formula  case  method  remark  result
Cu diffusion along the Σ5 (210)[001] symmetric tilt grain boundary in fcc Al  -  RPBE  the same calculation in r2SCAN missed its lab check  excess energy of Cu on a substitutional site over the most favorable Cu configuration there 0.23 eV; relative energy of the substitutional Cu–vacancy pair on Al sites, referenced to the most stable Cu state there 0.44 eV; ΔE$_{int}$ for Cu (interstitial or interstitialcy, relative to the most stable Cu state there) 0.00 eV
cubic SiC (3C, F-43m) with 6.25% of the carbon atoms replaced by tin (3.0×10²¹ cm⁻³)  periodic array of neutral dopants, at the undoped r2SCAN lattice, no spin-orbit coupling  LAK on r²SCAN geometries  not checked against measurements; the valence band edge is ill-defined  change in energy with doping of the lowest level arising from valence band edge splitting -0.623 eV; SW of the lowest VBM sublevel 58 %; doping-induced shift of the second-lowest sublevel of the split valence band edge 1.277 eV; weight of the second-lowest split VBM level in the spectral function 35 %
amorphous In-Ga-Zn oxide (In:Ga:Zn = 4:2:3)  Zn atom (bonded to 5 O at 1.97 to 2.50 Å), defect-free, quenched sample 6  DFT (r2SCAN)  such values missed their lab check; a learned potential made the glass  ⁶⁷Zn quadrupole coupling constant (C_Q) 31.2 MHz; asymmetry parameter η of the electric field gradient tensor 0.44
reaction MoO2(CH3C(O)CC(CH3)O)(acac)* → MoO2(acac)* + CH3C(O)CC(CH3)O* on Mo(110)  acac: acetylacetonate  r²SCAN+rVV10//rev-vdW-DF2  this method puts whole depositions too far uphill; close to its periodic image, so may depend on the cell's size  ΔE$_{rxn}$ (species adsorbed separately) -0.88 eV